Si2ON2 in Cmc21, La on Si's site / DD-RSH-CAM (remark: the carriers may be the host's own; this method missed its lab check on levels) / ZPL (e⁻ capture at q = 0): 5.07 eV / reorganization energy for electron capture by the q = 0 defect: 1.73 eV / average vibrational quantum for electron capture by a centre of charge 0: 80 meV / classical barrier for nonradiative electron capture in the 0 charge state: 1.62 eV / emission peak energy for radiative electron capture in charge state 0: 3.34 eV / PL band width W(300 K) for electron capture by the 0 state: 0.92 eV